First-principles data

Task: estimate the RS-DDH result for rock-salt KBr (Fm-3m).
Answer: theoretical E_gap 7.23 eV
Measurements on KBr (Fm-3m) find a band gap of 7.4 eV.